Computed values

We ran PBEsol on the band of the Si-O stretch of OH bonded to Hf and Si (one mode per cell) at the reacting site before the step O-HfI3* + NH3 → O-HfI2(NH2)* + HI (earlier: HfI4 binds at O-H and loses I as HI) on (101)-oriented alpha-cristobalite SiO2 with 4.9 Q3 Si-OH surface sites per nm² (A_cell = 1.6 nm²) (remark: not checked against measurements; less sure, as it couples to atoms that were held) and found that its IR band intensity per simulation cell (electric field along the surface normal) is 47 km/mol.
We ran rev-vdW-DF2 on the band of the antisymmetric C-H stretch of CH3 bonded to Si (2 modes per cell) at the reacting site before the step SiH2CH3* → SiH* + CH4(g) (at two bonded surface atoms (Si-SiH2CH3 and Si-H)) on otherwise hydrogen-covered silicon (110) face (A_cell = 1.3 nm²) (remark: not checked against measurements) and found that its IR band intensity per simulation cell (electric field along the surface normal) is 1.4 km/mol.
When the band of the skeletal bend at C bonded to three C and Ru (the 3rd highest in wavenumber of 3 such; 2 modes per cell) at the reacting site after the step Ru(dmbd)(CO)3 → Ru(dmbd)(CO)2* + CO* (dmbd = 2,3-dimethylbutadiene) on clean Mo(110) surface (A_cell = 1.1 nm²) is calculated with r2SCAN+rVV10 (remark: not checked against measurements; the product may have lower forms), the IR band intensity per simulation cell (electric field along the surface normal) is 1.3 km/mol.
We ran PBEsol on the band of the antisymmetric deformation of CH3 bonded to N (mixed with the umbrella of CH3 bonded to N; 12 modes per cell) at the reacting site after the step Si-H* + Hf(NMe2)4 → Si-Hf(NMe2)3* + HNMe2 on 4H-SiC(0001), with one H on each top Si atom (1.0 nm² cell) (remark: not checked against measurements; the product may have lower forms) and found that its IR band intensity per simulation cell (electric field along the surface normal) is 19 km/mol.
When the band of the rock of CH3 bonded to O (4 modes per cell) at the reacting site after the step N-H* + Si(nPr)(OMe)3 → N-Si(nPr)(OMe)2* + MeOH on β-Si3N4(0001) with 6.0 NH2 and 6.0 NH per nm² (1.5 nm² cell) is calculated with PBEsol (remark: not checked against measurements; the product may have lower forms; rough, from few k-points), the integrated IR absorption intensity per cell, summed over both in-plane polarisations is 120 km/mol.
We ran PBEsol on the band of the bend of OH bonded to Ga and In (one mode per cell) at the reacting site after the step O-HfCl3* + H2O → O-HfCl2(OH)* + HCl (earlier: HfCl4 binds at O-H and loses Cl as HCl) on a-InGaZnO4 with 6.9 surface OH sites per nm² (A_cell = 1.2 nm²) (remark: not checked against measurements; one small patch, and a learned potential made the glass; other bonds also changed, which the equation doesn't show; the product may have lower forms; rough, from few k-points) and found that its integrated IR absorption intensity per cell, summed over both in-plane polarisations is 89 km/mol.
When the band of the twist of NH2 bonded to two Ru (2 modes per cell) at the reacting site after the step N2H4 → NH2* + NH2* (N2H4 dissociates at its N-N bond) on clean Ru(0001) surface (A_cell = 1.0 nm²) is calculated with rev-vdW-DF2 (remark: not checked against measurements; the product may have lower forms), the IR band intensity per simulation cell (electric field along the surface normal) is 0.0 km/mol.